DFT results

When an O atom (bonded to 3 In and 1 Zn; 3.98 Å from the defect) at interstitial H (charge +1; as a hydroxyl; nearest metals In at 2.6 Å, In at 2.7 Å, Ga at 3.0 Å, Ga at 3.0 Å and Zn at 3.4 Å) in InGaZnO4 in the amorphous state is calculated with r²SCAN (remark: such values missed their lab check; a learned potential made the glass), the quadrupole coupling C_Q of ¹⁷O is -2.28 MHz and the field-gradient asymmetry η is 0.46.